tetragonal Ag6SiO4(SeO4) (I4_1/amd), point defect F_O, Wyckoff site 16h, x = 0, y = 0.06, z = 0.82, in equilibrium with the competing phases the compound would decompose into
functional: r2SCAN with HSE06 band edges
remark: further charges may be stable
formation energy with Fermi level at valence band top (charge +1): 0.52 eV

SnGe3O8 (Immm), O vacancy, site 4j at 0.5 0 0.31, in the growth that favours it most
functional: r2SCAN with HSE06 band edges
formation energy with Fermi level at valence band top (charge +2): -3.62 eV
formation energy with Fermi level at valence band top (charge 0): 2.16 eV

monoclinic ordered Mg0.125Zn0.875O (Cm), point defect Li_Zn, 2a (0.58, 0, 0.67), allowed μ_i giving the lowest defect ΔH_f
functional: r2SCAN with HSE06 band edges
remark: further charges may be stable
formation energy with Fermi level at valence band top (charge +1): 2.07 eV
formation energy with Fermi level at valence band top (charge 0): 1.62 eV
formation energy with Fermi level at valence band top (charge -1): 2.19 eV

monoclinic Na5Hf2F13 (C2/m), point defect Pr_Na, 2a (0, 0, 0), allowed μ_i giving the lowest defect ΔH_f
functional: r2SCAN with HSE06 band edges
formation energy with Fermi level at valence band top (charge +2): -11.68 eV
formation energy with Fermi level at valence band top (charge +1): -4.61 eV
formation energy with Fermi level at valence band top (charge 0): 3.05 eV
formation energy with Fermi level at valence band top (charge -1): 11.46 eV
formation energy with Fermi level at valence band top (charge -2): 20.36 eV
formation energy with Fermi level at valence band top (charge -3): 29.76 eV

monoclinic Sr2YAg5S6 (C2/m), point defect Ag_Sr, at the allowed chemical potentials that minimize its formation energy
functional: r2SCAN with HSE06 band edges
remark: further charges may be stable
formation energy with Fermi level at valence band top (charge -1): 1.48 eV
formation energy with Fermi level at valence band top (charge -3): 6.39 eV

Ag3NbSe2S2 (Cmm2), Ti on Nb's site, in the growth that favours it most
functional: r2SCAN+rVV10 with HSE06 band edges
formation energy with Fermi level at valence band top (charge 0): 1.02 eV
formation energy with Fermi level at valence band top (charge -1): 1.32 eV

tetragonal Sr3O(CO4) (I4/mcm), point defect Ba_Sr, 4a (0, 0, 0.25), allowed μ_i giving the lowest defect ΔH_f
functional: r2SCAN with HSE06 band edges
remark: further charges may be stable
formation energy with Fermi level at valence band top (charge 0): 0.45 eV
formation energy with Fermi level at valence band top (charge -2): 13.12 eV

tialite (Al2TiO5), point defect Co_Ti, at the allowed chemical potentials that minimize its formation energy
functional: r2SCAN with HSE06 band edges
formation energy with Fermi level at valence band top (charge +3): 0.20 eV
formation energy with Fermi level at valence band top (charge +2): 0.10 eV
formation energy with Fermi level at valence band top (charge +1): 0.45 eV
formation energy with Fermi level at valence band top (charge 0): 1.48 eV
formation energy with Fermi level at valence band top (charge -1): 3.53 eV
formation energy with Fermi level at valence band top (charge -2): 7.02 eV

orthorhombic Li3BS3 (Pnma), point defect Mg_Li, Wyckoff position 4c at (0.0, 0.25, 0.05), growth conditions giving the defect its lowest formation energy
functional: r2SCAN with HSE06 band edges
remark: further charges may be stable
formation energy with Fermi level at valence band top (charge +1): -1.09 eV

BaCuScTe2Se (Cmcm), Se vacancy, in the growth that favours it most
functional: r2SCAN+rVV10 with HSE06 band edges
remark: further charges may be stable
formation energy with Fermi level at valence band top (charge +2): 1.46 eV
formation energy with Fermi level at valence band top (charge +1): 2.39 eV
formation energy with Fermi level at valence band top (charge 0): 2.47 eV

orthorhombic Sr3AlSb3 (Cmce), point defect Li_Sr, 8f site at (0, 0.19, 0.15), most favorable growth conditions for the defect
functional: r2SCAN+rVV10 with HSE06 band edges
formation energy with Fermi level at valence band top (charge 0): 1.29 eV
formation energy with Fermi level at valence band top (charge -1): 1.32 eV

monoclinic Sr5Ga6O14 (P2_1/c), point defect H_i, at the allowed chemical potentials that minimize its formation energy
functional: r2SCAN with HSE06 band edges
formation energy with Fermi level at valence band top (charge +1): -1.77 eV
formation energy with Fermi level at valence band top (charge -1): 5.50 eV